Computed values

| Compound | Space group | Case | Functional | Result |
|---|---|---|---|---|
| MgCuSn | F-43m | 119Sn Mössbauer spectrum | r2SCAN | Sn IS vs. CaSnO3 or SnO2 1.84 mm/s; ΔE_Q(Sn) 0.00 mm/s |
| Mg4InSn | P4/mmm | - | r2SCAN | volume-specific absorption cross-section σ_abs/V of a small sphere in H₂O (400–700 nm) 5.8 μm²/μm³; volume-specific absorption cross-section σ_abs/V of a small sphere in H₂O (700–1350 nm) 9.4 μm²/μm³ |
| KRhF4 | C2/c | - | HSE06 | calculated minimum direct band gap 3.21 eV; calculated band gap with SOC 3.16 eV |
| Na2AgPbF8 | Cmmm | - | r2SCAN | formation energy per atom -2.2 eV/atom |
| Ba2HfS4 | P21/m | - | r²SCAN+rVV10 | ratio of bulk modulus to shear modulus 3.10; longitudinal sound velocity v_L 3.16 km/s; v_t 1.50 km/s; v_m 1.69 km/s; Debye temperature θ_D 162 K; minimum lattice thermal conductivity 0.36 W/m·K |
| Cs3RbTl2H6 | P-3m1 | - | r²SCAN + SOC | spin splitting ΔE_VB 0.00 meV; spin-splitting parameter α of the valence band 0.00 eV Å; magnitude of the conduction-band spin splitting 0.00 meV; linear spin-splitting coefficient of the conduction band 0.00 eV Å |
| BaCuMgF7 | P21/c | - | r²SCAN shifted to the HSE06 gap | refractive index at 589 nm in a direction 21° from the a axis 1.62; refractive index for 589 nm light polarised parallel to the b-axis 1.64; principal refractive index at 589 nm (axis inclined 24° to c) 1.65 |
| MgIn2Ga3 | C2/c | - | r2SCAN | volume-specific absorption cross-section σ_abs/V of a small sphere in H₂O (400–700 nm) 4.2 μm²/μm³; volume-specific absorption cross-section σ_abs/V of a small sphere in H₂O (700–1350 nm) 1.1 μm²/μm³ |
| TlBa2PaO6 | C2/m | - | r2SCAN | V_zz(Pa) -8.18 ×10²¹ V/m²; η_Q(Pa) 0.85 |
| YAg2Zn2 | I4/mmm | - | r2SCAN | reflectivity (450 nm) 50 %; reflectivity (550 nm) 74 %; reflectivity (633 nm) 80 %; reflectivity (650 nm) 82 % |
| In7Ga4 | P-6m2 | - | r2SCAN | n(In 5s) per atom summed over filled states 1.2; mean energy of the filled indium 5s states measured from the Fermi level -4.71 eV; n(In 5p) per atom summed over filled states 1.6; mean energy of the filled indium 5p states measured from the Fermi level -3.74 eV; n(Ga 4s) per atom summed over filled states 1.2; mean energy of the filled gallium 4s states measured from the Fermi level -5.77 eV |
| Ni5GaB | P4/mmm | - | r2SCAN | K_0 218 GPa |